Calculated properties

r²SCAN run on Na5Li4NS3 (P-43m) finished: volume = 17.1 Å³ per atom
r²SCAN run on monoclinic ScOF finished: mean electron effective mass = 3.41 electron masses
r2SCAN+rVV10, from the Fermi surface run on HgIn (R-3m) finished: mean plasma frequency = 9.27 eV
r2SCAN+rVV10 run on ordered RuGa0.5Al1.5 (P4mm, #99) finished: density = 7.15 g/cm³, cohesive energy = 5.26 eV/atom, states at Fermi level = 0.059 per eV per atom